DFT results

compound  space group  functional  remark  result
PbCdSn2Se4  P2/m  BEEF-vdW  -  shear modulus (VRH average) 22.37 GPa; Hill-averaged Young's modulus 57.80 GPa; Poisson's ratio (Voigt–Reuss–Hill average) 0.292; polycrystalline longitudinal elastic wave velocity v_l 3.447 km/s; transverse acoustic velocity v_T in polycrystalline form 1.868 km/s; elastic-constant Debye temperature T_D 203.7 K
hexagonal Ti2W3C2N3  P-6m2  MACE-MPA-0 (machine-learned potential)  -  shear modulus (VRH average) 99.34 GPa; Hill-averaged Young's modulus 269.1 GPa; elastic stiffness coefficient c11 494.8 GPa; elastic stiffness coefficient c12 211.5 GPa; elastic stiffness coefficient c13 186.6 GPa; elastic stiffness coefficient c33 620.9 GPa
monoclinic AlGa3P3As  Pm  DFT-r2SCAN  -  shear modulus (VRH average) 53.08 GPa; Hill-averaged Young's modulus 131.7 GPa; Poisson's ratio (Voigt–Reuss–Hill average) 0.240; Vickers hardness (empirical model) 8.016 GPa; polycrystalline longitudinal elastic wave velocity v_l 6.222 km/s
rhombohedral Ag5Pb  R32  SevenNet-0 (machine-learned potential)  -  shear modulus (VRH average) 13.62 GPa; Hill-averaged Young's modulus 38.37 GPa; elastic stiffness coefficient c11 85.67 GPa; elastic stiffness coefficient c12 60.95 GPa; elastic stiffness coefficient c13 60.83 GPa; elastic stiffness coefficient c33 95.74 GPa
monoclinic Ag3ScIn2Te6  C2  SevenNet-0 (machine-learned potential)  -  shear modulus (VRH average) 9.35 GPa; Hill-averaged Young's modulus 25.84 GPa; Poisson's ratio (Voigt–Reuss–Hill average) 0.382; polycrystalline longitudinal elastic wave velocity v_l 3.022 km/s; transverse acoustic velocity v_T in polycrystalline form 1.319 km/s; elastic-constant Debye temperature T_D 135.4 K
tetragonal Fe4Sn3  I4/mmm  PET-OMat-S (machine-learned potential)  doubtful: the cell is unstable against strain in DFT  shear modulus (VRH average) 14.94 GPa; Hill-averaged Young's modulus 40.73 GPa; elastic stiffness coefficient c11 114.7 GPa; elastic stiffness coefficient c12 48.45 GPa; elastic stiffness coefficient c13 24.46 GPa; elastic stiffness coefficient c33 57.77 GPa
orthorhombic SrAg2GeS4  I222  PET-OMat-S (machine-learned potential)  -  shear modulus (VRH average) 15.14 GPa; Hill-averaged Young's modulus 40.25 GPa; Poisson's ratio (Voigt–Reuss–Hill average) 0.329; polycrystalline longitudinal elastic wave velocity v_l 3.632 km/s; transverse acoustic velocity v_T in polycrystalline form 1.833 km/s; elastic-constant Debye temperature T_D 214.5 K
monoclinic YLu3C2F4  Cm  PET-MAD-S 1.6 (machine-learned potential)  -  shear modulus (VRH average) 42.12 GPa; Hill-averaged Young's modulus 103.7 GPa; Poisson's ratio (Voigt–Reuss–Hill average) 0.231; polycrystalline longitudinal elastic wave velocity v_l 3.914 km/s; transverse acoustic velocity v_T in polycrystalline form 2.315 km/s; elastic-constant Debye temperature T_D 309.0 K
SnZrCl6  R-3  DFT-PBEsol  -  shear modulus (VRH average) 10.49 GPa; Hill-averaged Young's modulus 26.15 GPa; elastic stiffness coefficient c11 29.53 GPa; elastic stiffness coefficient c12 6.22 GPa; elastic stiffness coefficient c13 13.24 GPa
orthorhombic PdNi2AgCu2  Cmmm  MACE-MPA-0 (machine-learned potential)  -  shear modulus (VRH average) 45.02 GPa; Hill-averaged Young's modulus 118.6 GPa; Poisson's ratio (Voigt–Reuss–Hill average) 0.317; polycrystalline longitudinal elastic wave velocity v_l 4.576 km/s; transverse acoustic velocity v_T in polycrystalline form 2.369 km/s; elastic-constant Debye temperature T_D 314.5 K
orthorhombic In3P2As  Pmn2_1  GFN1-xTB (tight binding)  -  shear modulus (VRH average) 20.99 GPa; Hill-averaged Young's modulus 56.62 GPa; Poisson's ratio (Voigt–Reuss–Hill average) 0.349; Vickers hardness (empirical model) 3.170 GPa; polycrystalline longitudinal elastic wave velocity v_l 4.281 km/s; transverse acoustic velocity v_T in polycrystalline form 2.064 km/s
monoclinic ordered InSe0.25S0.75  Pm  SevenNet-0+D3(BJ) (machine-learned potential)  -  shear modulus (VRH average) 15.12 GPa; Hill-averaged Young's modulus 39.96 GPa; maximum zone-centre vibrational frequency of the computational cell 290.2 cm-1; formation energy referenced to the R-3m phases of InS and InSe 4.463 meV atom⁻¹; Poisson's ratio (Voigt–Reuss–Hill average) 0.322
rhombohedral ordered In0.25Ga0.75Sb  R3m  DFT (LDA)  -  shear modulus (VRH average) 28.50 GPa; Hill-averaged Young's modulus 72.36 GPa; elastic stiffness coefficient c11 92.56 GPa; elastic stiffness coefficient c12 33.49 GPa; elastic stiffness coefficient c13 29.00 GPa; elastic stiffness coefficient c33 102.7 GPa
monoclinic LaYTl2Te4  P2/m  PET-MAD-S 1.6 (machine-learned potential)  -  shear modulus (VRH average) 17.30 GPa; Hill-averaged Young's modulus 43.17 GPa; maximum zone-centre vibrational frequency of the computational cell 152.7 cm-1; Poisson's ratio (Voigt–Reuss–Hill average) 0.248; polycrystalline longitudinal elastic wave velocity v_l 2.822 km/s; transverse acoustic velocity v_T in polycrystalline form 1.634 km/s
Sr2OBr2  Ibam  DFT-PBEsol  -  shear modulus (VRH average) 11.76 GPa; Hill-averaged Young's modulus 31.73 GPa; maximum zone-centre vibrational frequency of the computational cell 469.9 cm-1; Poisson's ratio (Voigt–Reuss–Hill average) 0.349; polycrystalline longitudinal elastic wave velocity v_l 3.399 km/s; transverse acoustic velocity v_T in polycrystalline form 1.637 km/s
orthorhombic ordered Cd0.6Hg0.4Te  Imm2  DFT-PBEsol  -  shear modulus (VRH average) 14.08 GPa; Hill-averaged Young's modulus 37.96 GPa; Poisson's ratio (Voigt–Reuss–Hill average) 0.348; polycrystalline longitudinal elastic wave velocity v_l 3.008 km/s; transverse acoustic velocity v_T in polycrystalline form 1.454 km/s; elastic-constant Debye temperature T_D 149.7 K
tetragonal BeZnSnPbBi4  I-4  PET-OMat-S (machine-learned potential)  -  shear modulus (VRH average) 15.24 GPa; Hill-averaged Young's modulus 39.86 GPa; elastic stiffness coefficient c11 46.60 GPa; elastic stiffness coefficient c12 28.53 GPa; elastic stiffness coefficient c13 28.04 GPa; elastic stiffness coefficient c33 48.85 GPa
triclinic In2PbICl5  P1  DFT-r2SCAN  -  shear modulus (VRH average) 4.94 GPa; Hill-averaged Young's modulus 12.90 GPa; maximum zone-centre vibrational frequency of the computational cell 264.3 cm-1; formation energy referenced to the R3 phases of In2PbI6 and In2PbCl6 14.42 meV atom⁻¹; Poisson's ratio (Voigt–Reuss–Hill average) 0.305; polycrystalline longitudinal elastic wave velocity v_l 2.011 km/s
trigonal SrOs2O6  P-31m  DFT (LDA)  -  shear modulus (VRH average) 36.84 GPa; Hill-averaged Young's modulus 99.29 GPa; elastic stiffness coefficient c11 226.1 GPa; elastic stiffness coefficient c12 160.1 GPa; elastic stiffness coefficient c13 72.63 GPa; elastic stiffness coefficient c33 91.74 GPa
trigonal ScInPbCl6  P312  DFT-PBEsol  -  shear modulus (VRH average) 5.06 GPa; Hill-averaged Young's modulus 13.82 GPa; elastic stiffness coefficient c11 33.75 GPa; elastic stiffness coefficient c12 24.95 GPa; elastic stiffness coefficient c13 12.21 GPa
cubic Sr6ZrSe8  Fm-3m  PET-OMAD-S (machine-learned potential)  -  shear modulus (VRH average) 30.13 GPa; Hill-averaged Young's modulus 73.08 GPa; elastic stiffness coefficient c11 95.71 GPa; elastic stiffness coefficient c12 15.73 GPa; elastic stiffness coefficient c44 24.90 GPa; Poisson's ratio (Voigt–Reuss–Hill average) 0.213
tetragonal MgCd2STe2  I-4m2  PET-OMAD-S (machine-learned potential)  -  shear modulus (VRH average) 12.54 GPa; Hill-averaged Young's modulus 34.31 GPa; elastic stiffness coefficient c11 67.73 GPa; elastic stiffness coefficient c12 25.21 GPa; elastic stiffness coefficient c13 37.77 GPa; elastic stiffness coefficient c33 52.99 GPa
rhombohedral TaNb2WO6  R3  PET-MAD-S 1.6 (machine-learned potential)  doubtful: the cell is unstable against strain in DFT  shear modulus (VRH average) 83.91 GPa; Hill-averaged Young's modulus 224.8 GPa; elastic stiffness coefficient c11 295.7 GPa; elastic stiffness coefficient c12 187.3 GPa; elastic stiffness coefficient c13 188.5 GPa; elastic stiffness coefficient c33 401.4 GPa
cubic MgLa3O  Pm-3m  DFT-r2SCAN  -  shear modulus (VRH average) 35.12 GPa; Hill-averaged Young's modulus 87.70 GPa; elastic stiffness coefficient c11 102.9 GPa; elastic stiffness coefficient c12 35.67 GPa; elastic stiffness coefficient c44 36.16 GPa; Poisson's ratio (Voigt–Reuss–Hill average) 0.248
Ca2Au2AsP  P3m1  DFT-PBEsol  -  shear modulus (VRH average) 36.32 GPa; Hill-averaged Young's modulus 92.97 GPa; elastic stiffness coefficient c11 171.9 GPa; elastic stiffness coefficient c12 89.85 GPa; elastic stiffness coefficient c13 28.13 GPa; elastic stiffness coefficient c33 77.48 GPa
monoclinic MgZn5Te2Se4  Cm  MACE-MPA-0+D3(BJ) (machine-learned potential)  -  shear modulus (VRH average) 18.94 GPa; Hill-averaged Young's modulus 50.86 GPa; maximum zone-centre vibrational frequency of the computational cell 318.4 cm-1; Poisson's ratio (Voigt–Reuss–Hill average) 0.343; polycrystalline longitudinal elastic wave velocity v_l 3.956 km/s; transverse acoustic velocity v_T in polycrystalline form 1.934 km/s
monoclinic Cd4Mg2Se3STe2  C2  SevenNet-l3i5 (machine-learned potential)  -  shear modulus (VRH average) 13.91 GPa; Hill-averaged Young's modulus 37.47 GPa; Poisson's ratio (Voigt–Reuss–Hill average) 0.346; polycrystalline longitudinal elastic wave velocity v_l 3.566 km/s; transverse acoustic velocity v_T in polycrystalline form 1.729 km/s; elastic-constant Debye temperature T_D 185.4 K
tetragonal YAg2Si2  I4/mmm  PET-OMat-S (machine-learned potential)  -  shear modulus (VRH average) 48.57 GPa; Hill-averaged Young's modulus 125.0 GPa; elastic stiffness coefficient c11 150.1 GPa; elastic stiffness coefficient c12 64.41 GPa; elastic stiffness coefficient c13 72.31 GPa; elastic stiffness coefficient c33 163.0 GPa
orthorhombic ordered Na0.8K0.2I  Immm  PET-OMat-S (machine-learned potential)  -  shear modulus (VRH average) 7.46 GPa; Hill-averaged Young's modulus 18.91 GPa; Poisson's ratio (Voigt–Reuss–Hill average) 0.267; polycrystalline longitudinal elastic wave velocity v_l 2.620 km/s; transverse acoustic velocity v_T in polycrystalline form 1.478 km/s; elastic-constant Debye temperature T_D 146.6 K
trigonal MgNdCo2P2  P-3m1  SevenNet-l3i5 (machine-learned potential)  -  shear modulus (VRH average) 53.43 GPa; Hill-averaged Young's modulus 139.3 GPa; elastic stiffness coefficient c11 179.7 GPa; elastic stiffness coefficient c12 82.73 GPa; elastic stiffness coefficient c13 84.44 GPa; elastic stiffness coefficient c33 203.8 GPa
cubic CaMgAgGa  F-43m  PET-OMAD-S (machine-learned potential)  -  shear modulus (VRH average) 18.63 GPa; Hill-averaged Young's modulus 49.47 GPa; elastic stiffness coefficient c11 61.49 GPa; elastic stiffness coefficient c12 40.89 GPa; elastic stiffness coefficient c44 27.69 GPa; Poisson's ratio (Voigt–Reuss–Hill average) 0.327
hexagonal FrLaS2  P6_3/mmc  PET-MAD-S 1.6+D3(BJ) (machine-learned potential)  -  shear modulus (VRH average) 20.40 GPa; Hill-averaged Young's modulus 52.10 GPa; elastic stiffness coefficient c11 75.04 GPa; elastic stiffness coefficient c12 25.34 GPa; elastic stiffness coefficient c13 22.12 GPa; elastic stiffness coefficient c33 62.50 GPa